HSE06 on r2SCAN geometries predicts that an O atom (bonded to 1 Ga and 3 Zn; 2.95 Å from the defect) at an O vacancy (charge 0; the missing O was bonded to 4 Zn; nearest metals Zn at 1.5 Å, Zn at 1.8 Å, Zn at 1.9 Å, Zn at 2.5 Å and Zn at 3.3 Å) in non-crystalline Ga-Zn oxide of metal composition Ga:Zn = 1:5 (remark: such values missed their lab check; a learned potential made the glass) has a C_Q (e²qQ/h) of ¹⁷O of -2.98 MHz.
HSE06 on r2SCAN geometries gives an O atom (bonded to 1 In and 2 Ga at 1.84 to 2.11 Å) (the lower in coupling of 2 such) in non-crystalline In-Ga oxide of metal composition In:Ga = 1:2 (non-defective cell, melt-quench realization 7) (remark: such values missed their lab check; a learned potential made the glass) a C_Q (e²qQ/h) of ¹⁷O of 4.18 MHz.
HSE06 on r2SCAN geometries predicts that an O atom (bonded to 1 In, 1 Ga and 2 Zn at 1.95 to 2.09 Å) in non-crystalline In–Ga–Zn oxide with [In]:[Ga]:[Zn] = 1:1:2 (non-defective cell, melt-quench realization 8) (remark: such values missed their lab check; a learned potential made the glass) has a C_Q (e²qQ/h) of ¹⁷O of 2.46 MHz.
HSE06 on r2SCAN geometries predicts that an O atom (bonded to 3 Ga at 1.80 to 2.10 Å) in non-crystalline In–Ga–Zn oxide with [In]:[Ga]:[Zn] = 1:3:2 (non-defective cell, melt-quench realization 6) (remark: such values missed their lab check; a learned potential made the glass) has a C_Q (e²qQ/h) of ¹⁷O of 5.69 MHz.
r²SCAN gives an O atom (bonded to 2 In, 1 Ga and 1 Zn; 2.86 Å from the defect) at an O vacancy (charge +2; the missing O was bonded to 2 In, 1 Ga and 1 Zn; nearest metals In at 2.4 Å, In at 2.5 Å, Ga at 2.6 Å, Zn at 2.9 Å and Zn at 3.0 Å) in amorphous In-Ga-Zn oxide (In:Ga:Zn = 3:2:1) (remark: such values missed their lab check; a learned potential made the glass) a C_Q (e²qQ/h) of ¹⁷O of -2.23 MHz and an asymmetry η_Q of the quadrupole coupling tensor of 0.55.
LAK on r2SCAN geometries gives an O atom (bonded to 3 In and 1 Zn; 2.69 Å from the defect) at an O vacancy holding one H (charge +1; as H on metal; the missing O was bonded to 4 In; nearest metals In at 2.0 Å, In at 2.4 Å, In at 2.4 Å, In at 2.9 Å and In at 3.4 Å) in non-crystalline In-Zn oxide of metal composition In:Zn = 5:1 (remark: such values missed their lab check; a learned potential made the glass; the sign means little, as η is near 1) a C_Q (e²qQ/h) of ¹⁷O of -2.43 MHz.
LAK on r2SCAN geometries predicts that an O atom (bonded to 4 In; 3.58 Å from the defect) at an O vacancy with one H 3.6 Å away (charge -1; as H on metal; the missing O was bonded to 2 In, 1 Ga and 1 Zn; the metals nearest to the vacant site are Zn at 1.8 Å, In at 1.8 Å, Zn at 2.5 Å, In at 2.7 Å and In at 3.5 Å) in amorphous In-Ga-Zn oxide (In:Ga:Zn = 4:1:1) (remark: such values missed their lab check; a learned potential made the glass; it may ionize in a larger cell; metals trap two of the electrons, and in HSE06 such forms are almost never as stable as charge +1) has a C_Q (e²qQ/h) of ¹⁷O of 2.13 MHz.
HSE06 on r2SCAN geometries predicts that an O atom (bonded to 3 Ga; 3.16 Å from the defect) at an O vacancy (charge 0; the missing O was bonded to 2 Ga and 1 Zn; nearest metals Ga at 1.2 Å, Ga at 1.6 Å, Zn at 2.1 Å, Zn at 2.8 Å and Ga at 3.2 Å) in non-crystalline Ga-Zn oxide of metal composition Ga:Zn = 1:1 (remark: such values missed their lab check; a learned potential made the glass) has a C_Q (e²qQ/h) of ¹⁷O of 5.74 MHz.
HSE06 on r2SCAN geometries gives an O atom (bonded to 2 In and 1 Ga; 3.79 Å from the defect) at interstitial H (charge +1; as a hydroxyl; nearest metals In at 2.5 Å, In at 2.7 Å, In at 2.7 Å, In at 2.8 Å and In at 2.9 Å) in non-crystalline In-Ga oxide of metal composition In:Ga = 2:1 (remark: such values missed their lab check; a learned potential made the glass) a C_Q (e²qQ/h) of ¹⁷O of 5.69 MHz.
r²SCAN gives an O atom (bonded to 3 In and 1 Zn; to 4 In without the defect; 2.92 Å from the defect) at an O vacancy holding two H (charge 0; as two H on metals; the missing O was bonded to 4 In; nearest metals In at 1.9 Å, In at 2.1 Å, In at 2.4 Å, In at 2.6 Å and In at 3.4 Å) in non-crystalline In-Zn oxide of metal composition In:Zn = 2:1 (remark: such values missed their lab check; a learned potential made the glass) a C_Q (e²qQ/h) of ¹⁷O of -2.46 MHz and an asymmetry η_Q of the quadrupole coupling tensor of 0.25.
HSE06 on r2SCAN geometries predicts that an O atom (bonded to 1 In and 2 Zn; 2.98 Å from the defect) at an O vacancy holding one H (charge -1; as H on metal; the missing O was bonded to 1 In and 3 Zn; nearest metals Zn at 2.0 Å, Zn at 2.2 Å, In at 2.2 Å, Zn at 2.4 Å and Zn at 3.2 Å) in non-crystalline In–Ga–Zn oxide with [In]:[Ga]:[Zn] = 2:1:3 (remark: such values missed their lab check; a learned potential made the glass; it may ionize in a larger cell; metals trap two of the electrons, and in HSE06 such forms are almost never as stable as charge +1; the sign means little, as η is near 1) has a C_Q (e²qQ/h) of ¹⁷O of -3.74 MHz.
LAK on r2SCAN geometries predicts that an O atom (bonded to 1 In and 2 Ga; 2.75 Å from the defect) at an O vacancy with one H 2.5 Å away (charge -1; as H on metal; the missing O was bonded to 3 In; the metals nearest to the vacant site are In at 1.6 Å, In at 1.9 Å, In at 2.2 Å, Ga at 3.2 Å and In at 3.5 Å) in non-crystalline In-Ga oxide of metal composition In:Ga = 1:1 (remark: such values missed their lab check; a learned potential made the glass; metals trap two of the electrons, and in HSE06 such forms are almost never as stable as charge +1) has a C_Q (e²qQ/h) of ¹⁷O of 5.59 MHz.
r²SCAN gives an O atom (bonded to 2 In, 1 Ga and 1 Zn; 3.65 Å from the defect) at interstitial H (charge +1; as a hydroxyl; nearest metals In at 2.6 Å, In at 2.6 Å, In at 2.6 Å, Ga at 2.7 Å and In at 2.8 Å) in amorphous In-Ga-Zn oxide (In:Ga:Zn = 3:1:1) (remark: such values missed their lab check; a learned potential made the glass; includes a lasting rearrangement of the glass) a C_Q (e²qQ/h) of ¹⁷O of 2.24 MHz and an asymmetry η_Q of the quadrupole coupling tensor of 0.37.
LAK on r2SCAN geometries predicts that an O atom (bonded to 1 In and 3 Zn; 3.01 Å from the defect) at interstitial H (charge -1; as H on metal; nearest metals Zn at 1.6 Å, Zn at 1.7 Å, In at 2.9 Å, In at 2.9 Å and Zn at 3.0 Å) in non-crystalline In–Ga–Zn oxide with [In]:[Ga]:[Zn] = 1:1:4 (remark: such values missed their lab check; a learned potential made the glass; usually not the lowest form at this charge) has a C_Q (e²qQ/h) of ¹⁷O of -1.94 MHz.
r²SCAN gives an O atom (bonded to 3 Ga; 3.85 Å from the defect) at interstitial H (charge +1; as a hydroxyl; nearest metals Ga at 2.3 Å, Ga at 2.5 Å, Ga at 2.5 Å, Ga at 2.7 Å and Zn at 2.8 Å) in non-crystalline Ga-Zn oxide of metal composition Ga:Zn = 2:1 (remark: such values missed their lab check; a learned potential made the glass; includes a lasting rearrangement of the glass) a C_Q (e²qQ/h) of ¹⁷O of 5.76 MHz and an asymmetry η_Q of the quadrupole coupling tensor of 0.22.
r²SCAN gives an O atom (bonded to 4 In at 2.16 to 2.23 Å) (the higher in coupling of 2 such) in non-crystalline In2O3 (non-defective cell, melt-quench realization 7) (remark: such values missed their lab check; a learned potential made the glass; the sign means little, as η is near 1) a C_Q (e²qQ/h) of ¹⁷O of 1.74 MHz and an asymmetry η_Q of the quadrupole coupling tensor of 0.93.
r²SCAN gives an O atom (bonded to 3 Ga; 3.45 Å from the defect) at an O vacancy holding one H (charge -1; as H on metal; the missing O was bonded to 2 Ga and 1 Zn; nearest metals Ga at 1.4 Å, Ga at 1.8 Å, Zn at 2.8 Å, Ga at 3.2 Å and Ga at 3.3 Å) in amorphous Ga-Zn oxide (Ga:Zn = 5:1) (remark: such values missed their lab check; a learned potential made the glass; metals trap two of the electrons) a C_Q (e²qQ/h) of ¹⁷O of 5.22 MHz and an asymmetry η_Q of the quadrupole coupling tensor of 0.35.
HSE06 on r2SCAN geometries predicts that an O atom (bonded to 1 In and 2 Ga at 1.81 to 2.08 Å) in non-crystalline In-Ga oxide of metal composition In:Ga = 1:5 (non-defective cell, melt-quench realization 7) (remark: such values missed their lab check; a learned potential made the glass) has a C_Q (e²qQ/h) of ¹⁷O of 5.90 MHz.
r²SCAN gives an O atom (bonded to 2 In, 1 Ga and 1 Zn; 3.59 Å from the defect) at interstitial H (charge -1; as H on metal; nearest metals Ga at 1.6 Å, Zn at 2.4 Å, Ga at 2.8 Å, Zn at 2.9 Å and Ga at 3.0 Å) in non-crystalline In–Ga–Zn oxide with [In]:[Ga]:[Zn] = 1:4:1 (remark: such values missed their lab check; a learned potential made the glass; usually not the lowest form at this charge) a C_Q (e²qQ/h) of ¹⁷O of 2.03 MHz and an asymmetry η_Q of the quadrupole coupling tensor of 0.76.
LAK on r2SCAN geometries gives an O atom (bonded to 1 Ga and 2 Zn; to 1 Ga and 3 Zn without the defect; 2.72 Å from the defect) at an O vacancy with one H 3.6 Å away (charge -1; as H on metal; the missing O was bonded to 2 In and 1 Ga; the metals nearest to the vacant site are Zn at 1.5 Å, In at 1.9 Å, Zn at 2.1 Å, Zn at 2.6 Å and Ga at 3.0 Å) in melt-quenched amorphous InGaZnO4 (quench rate 270 K/ps) (remark: such values missed their lab check; a learned potential made the glass; metals trap two of the electrons, and in HSE06 such forms are almost never as stable as charge +1; includes a lasting rearrangement of the glass) a C_Q (e²qQ/h) of ¹⁷O of 5.01 MHz.
HSE06 on r2SCAN geometries gives an O atom (bonded to 3 Ga; 3.12 Å from the defect) at interstitial H (charge -1; as H on metal; nearest metals Ga at 1.5 Å, Ga at 2.4 Å, Ga at 3.1 Å, Ga at 3.2 Å and Ga at 3.3 Å) in non-crystalline Ga2O3 (remark: such values missed their lab check; a learned potential made the glass; usually not the lowest form at this charge) a C_Q (e²qQ/h) of ¹⁷O of 5.49 MHz.
HSE06 on r2SCAN geometries predicts that an O atom (bonded to 1 Ga and 2 Zn at 1.79 to 1.97 Å) in amorphous In-Ga-Zn oxide (In:Ga:Zn = 2:3:1) (defect-free, quenched sample 4) (remark: such values missed their lab check; a learned potential made the glass) has a C_Q (e²qQ/h) of ¹⁷O of 5.70 MHz.
HSE06 on r2SCAN geometries predicts that an O atom (bonded to 3 In; 3.70 Å from the defect) at an O vacancy holding one H (charge +1; as H on metal; the missing O was bonded to 4 In; nearest metals In at 2.0 Å, In at 2.5 Å, In at 2.6 Å, In at 3.4 Å and In at 4.2 Å) in non-crystalline In–Ga–Zn oxide with [In]:[Ga]:[Zn] = 10:1:1 (remark: such values missed their lab check; a learned potential made the glass) has a C_Q (e²qQ/h) of ¹⁷O of 3.54 MHz.
r²SCAN predicts that an O atom (bonded to 1 In, 1 Ga and 2 Zn; to 1 In, 2 Ga and 1 Zn without the defect; 1.65 Å from the defect) at an O vacancy (charge +2; the missing O was bonded to 1 Ga and 3 Zn; nearest metals Zn at 2.0 Å, Zn at 2.0 Å, Ga at 2.2 Å, Zn at 2.8 Å and Ga at 3.0 Å) in non-crystalline In–Ga–Zn oxide with [In]:[Ga]:[Zn] = 1:3:6 (remark: such values missed their lab check; a learned potential made the glass; includes a lasting rearrangement of the glass) has a C_Q (e²qQ/h) of ¹⁷O of 3.94 MHz and an asymmetry η_Q of the quadrupole coupling tensor of 0.81.
r²SCAN predicts that an O atom (bonded to 4 Zn; 2.83 Å from the defect) at an O vacancy holding one H (charge -1; as H on metal; the missing O was bonded to 4 Zn; nearest metals Zn at 1.8 Å, Zn at 1.8 Å, Zn at 2.0 Å, Zn at 2.2 Å and Ga at 3.1 Å) in non-crystalline Ga-Zn oxide of metal composition Ga:Zn = 1:2 (remark: such values missed their lab check; a learned potential made the glass; it may ionize in a larger cell; metals trap two of the electrons, and in HSE06 such forms are almost never as stable as charge +1) has a C_Q (e²qQ/h) of ¹⁷O of 2.58 MHz and an asymmetry η_Q of the quadrupole coupling tensor of 0.18.
LAK on r2SCAN geometries predicts that an O atom (bonded to 2 Ga and 2 Zn; 3.90 Å from the defect) at an O vacancy (charge 0; the missing O was bonded to 2 In and 1 Zn; nearest metals In at 1.9 Å, Zn at 2.3 Å, Zn at 2.6 Å, In at 2.7 Å and Zn at 3.2 Å) in amorphous In-Ga-Zn oxide (In:Ga:Zn = 2:1:2) (remark: such values missed their lab check; a learned potential made the glass; it may ionize in a larger cell) has a C_Q (e²qQ/h) of ¹⁷O of 1.87 MHz.
LAK on r2SCAN geometries predicts that an O atom (bonded to 1 In, 1 Ga and 1 Zn; 3.75 Å from the defect) at interstitial H (charge -1; as H on metal; nearest metals Zn at 1.6 Å, Ga at 1.9 Å, Ga at 3.0 Å, Ga at 3.1 Å and Ga at 3.2 Å) in non-crystalline In–Ga–Zn oxide with [In]:[Ga]:[Zn] = 1:2:1 (remark: such values missed their lab check; a learned potential made the glass; usually not the lowest form at this charge) has a C_Q (e²qQ/h) of ¹⁷O of 5.77 MHz.